{"compound": "monoclinic C4Br2F6Te", "space_group": "C2/c, no. 15", "system": "at 4.5 GPa", "method": "vdW-DF2", "hole mass (harmonic mean over directions) [m_e]": 1.535}
{"compound": "monoclinic Se3Te2", "space_group": "Cc, no. 9", "system": "+3.6% biaxial strain in the (001) plane", "method": "r²SCAN+D3(BJ)", "hole mass (harmonic mean over directions) [m_e]": 0.827}
{"compound": "tetragonal CsCuC2", "space_group": "P4/mmm, no. 123", "method": "MGGAC", "remark": "doubtful", "hole mass (harmonic mean over directions) [m_e]": 1.057}
{"compound": "tetragonal KRb3Li4Te4", "space_group": "I4mm, no. 107", "system": "-0.5% biaxial strain in the (001) plane", "method": "HISS", "remark": "doubtful", "hole mass (harmonic mean over directions) [m_e]": 0.789}
{"compound": "monoclinic Pb2MgZnS4", "space_group": "Pm, no. 6", "method": "r2SCAN meta-GGA", "hole mass (harmonic mean over directions) [m_e]": 0.885}
{"compound": "tetragonal ordered MgSe0.5S0.5", "space_group": "P-4m2, no. 115", "system": "-3% uniaxial strain along [100], other dimensions held", "method": "DFT (PBEsol)", "remark": "doubtful", "hole mass (harmonic mean over directions) [m_e]": 0.570}
{"compound": "rhombohedral CdSiF6", "space_group": "R-3, no. 148", "method": "MS2", "remark": "doubtful", "hole mass (harmonic mean over directions) [m_e]": 2.756}
{"compound": "CaAt2", "space_group": "P-3m1", "system": "+3% biaxial strain in the (0001) plane", "method": "MS1", "hole mass (harmonic mean over directions) [m_e]": 0.630}
{"compound": "rhombohedral SrGeF", "space_group": "R-3m, no. 166", "method": "r2SCAN meta-GGA", "hole mass (harmonic mean over directions) [m_e]": 0.870}
{"compound": "Cd2Be4Se3Te3", "space_group": "P3m1", "method": "DFT (PBEsol)", "hole mass (harmonic mean over directions) [m_e]": 0.342}
{"compound": "Sn2GeSi5", "space_group": "Imm2", "method": "MS1", "hole mass (harmonic mean over directions) [m_e]": 0.189}
{"compound": "Al7Sb5As2", "space_group": "R3m", "system": "-2% biaxial strain in the (0001) plane", "method": "DFT (PBEsol)", "hole mass (harmonic mean over directions) [m_e]": 0.230, "energy relative to the unstrained cell [meV/atom]": 8.742, "mean in-plane stress, positive in tension [GPa]": -2.585}
{"compound": "trigonal Cs3RbK2As2", "space_group": "P3m1, no. 156", "method": "r2SCAN meta-GGA", "hole mass (harmonic mean over directions) [m_e]": 1.589}
{"compound": "zincblende gallium(III) nitride", "system": "-1.6% uniaxial strain along [110]", "lab value": "unstrained GaN (wurtzite, P63mc): hole mass = 0.8 m_e", "method": "r2SCAN meta-GGA", "hole mass (harmonic mean over directions) [m_e]": 0.404, "energy relative to the unstrained cell [meV/atom]": 2.840, "uniaxial stress, positive in tension [GPa]": -4.890}
{"compound": "hexagonal silicon diphosphate", "space_group": "P63/m, no. 176", "system": "+1% biaxial strain in the (0001) plane", "method": "revTPSS", "hole mass (harmonic mean over directions) [m_e]": 1.841, "energy relative to the unstrained cell [meV/atom]": 0.577, "mean in-plane stress, positive in tension [GPa]": 1.395}
{"compound": "tetragonal AlB4N5", "space_group": "I-4, no. 82", "method": "GFN1-xTB (tight binding)", "hole mass (harmonic mean over directions) [m_e]": 0.868, "shear modulus (Hill average) [GPa]": 217.5, "Young's modulus (Hill average) [GPa]": 524.9, "elastic constant C11 [GPa]": 555.4, "elastic constant C12 [GPa]": 147.1}
{"compound": "Zn3SeTe2", "space_group": "C222", "system": "+1.5% biaxial strain in the (001) plane", "method": "GLLB-SC", "hole mass (harmonic mean over directions) [m_e]": 0.230}
{"compound": "LiYI4", "space_group": "C2/m", "method": "rev-vdW-DF2", "hole mass (harmonic mean over directions) [m_e]": 1.537, "energy relative to the P2/m order [meV/atom]": 37.34}
{"compound": "rhombohedral Mg2HgZnS4", "space_group": "R3m, no. 160", "method": "vdW-DF-cx", "hole mass (harmonic mean over directions) [m_e]": 0.401}
{"compound": "trigonal LaYSiN2O2", "space_group": "P3m1, no. 156", "method": "LAK", "hole mass (harmonic mean over directions) [m_e]": 1.815}
{"compound": "NaInHfF6", "space_group": "P312", "system": "+3% biaxial strain in the (10-10) plane, other dimensions held", "method": "HSE06 hybrid DFT", "remark": "doubtful", "hole mass (harmonic mean over directions) [m_e]": 2.063}
{"compound": "CsSbF4", "space_group": "C2", "method": "SCAN+rVV10", "remark": "doubtful", "hole mass (harmonic mean over directions) [m_e]": 4.825}
{"compound": "hexagonal CdSnSeTe", "space_group": "P63mc, no. 186", "method": "GLLB-SC", "hole mass (harmonic mean over directions) [m_e]": 0.314}
{"compound": "trigonal BaAl2Sn2O8", "space_group": "P-3, no. 147", "method": "r2SCAN meta-GGA", "remark": "doubtful", "hole mass (harmonic mean over directions) [m_e]": 7.342}